Simulation summary

Q: What does r2SCAN+U give for NpWO₆ in I4/m?
A: The density is 7.13 g/cm³ and the energy above competing phases is 74 meV/atom.

Task: estimate the r2SCAN+rVV10 result for Hg₂PoTe in Cmmm.
Answer: density 7.97 g/cm³, energy above competing phases 70 meV/atom, cohesive energy 1.64 eV/atom and states at Fermi level 0.01 per eV per atom

Task: estimate the r2SCAN+rVV10 result for Ca2Pb3Si3O11 in P-6.
Answer: density 5.66 g/cm³, energy above competing phases -13 meV/atom and cohesive energy 5.81 eV/atom

Q: What does r²SCAN give for Fe₆Si₆H in P3?
A: The density is 6.32 g/cm³, the energy above competing phases is 42 meV/atom, the cohesive energy is 4.70 eV/atom and the states at Fermi level is 0.13 per eV per atom.

Q: What does r²SCAN give for Sc₃O₂S₂ in C2/m?
A: The density is 3.45 g/cm³, the energy above competing phases is 64 meV/atom, the cohesive energy is 6.30 eV/atom and the states at Fermi level is 0.40 per eV per atom.

Task: estimate the r²SCAN result for Ga3AlO6 in R-3.
Answer: density 5.87 g/cm³, energy above competing phases 19 meV/atom and cohesive energy 5.26 eV/atom

Task: estimate the r2SCAN+rVV10 result for Bi8Se in P-3m1.
Answer: density 9.85 g/cm³, energy above competing phases 90 meV/atom, cohesive energy 2.55 eV/atom and states at Fermi level 0.77 per eV per atom

Task: estimate the r²SCAN result for PbY₄Si₃O₁₃ in P6₃.
Answer: density 5.37 g/cm³, energy above competing phases 6 meV/atom and cohesive energy 6.69 eV/atom

Q: What does r²SCAN give for CaTh₂Ni₂ in P6̄m2?
A: The density is 7.25 g/cm³, the energy above competing phases is 158 meV/atom, the cohesive energy is 4.81 eV/atom and the states at Fermi level is 1.02 per eV per atom.

Task: estimate the r²SCAN result for magnesium thioaluminate (MgAl₂S₄) in I4̄.
Answer: density 2.21 g/cm³, energy above competing phases 7 meV/atom and cohesive energy 4.35 eV/atom

Q: What does r²SCAN give for Zr₃TiSbTe₃ in P6̄m2?
A: The density is 7.21 g/cm³, the energy above competing phases is 81 meV/atom, the cohesive energy is 4.76 eV/atom and the states at Fermi level is 0.47 per eV per atom.

Task: estimate the r²SCAN result for diniobium nitride (Nb₂N) in Pbcn.
Answer: density 8.21 g/cm³, energy above competing phases 7 meV/atom, cohesive energy 6.93 eV/atom and states at Fermi level 0.45 per eV per atom
Experiment gives Nb2N (hexagonal, P63/mmc) a density of 8.31 g/cm³ (theoretical density).

Task: estimate the r2SCAN+rVV10 result for Li₂PdH₄ in I4/mmm.
Answer: density 3.20 g/cm³ and cohesive energy 2.77 eV/atom

Q: What does r²SCAN give for Zn₂ScAlO₅ in P6₃/mmc?
A: The density is 4.73 g/cm³, the energy above competing phases is 45 meV/atom and the cohesive energy is 5.45 eV/atom.

Task: estimate the r²SCAN result for lithium monoboride (LiB) in Fd3̄m.
Answer: density 2.10 g/cm³, energy above competing phases 416 meV/atom and cohesive energy 3.71 eV/atom

Task: estimate the r2SCAN+rVV10 result for antimony selenide (Sb₂Se₃) in P3̄m1.
Answer: density 5.75 g/cm³, energy above competing phases 21 meV/atom and cohesive energy 2.99 eV/atom
In the lab, Sb2Se3 (Pnma) shows a cohesive energy of 2.82 eV per atom (heats of formation). In the lab, Sb2Se3 (antimonselite, Pnma) shows a density of 5.88 g/cm³.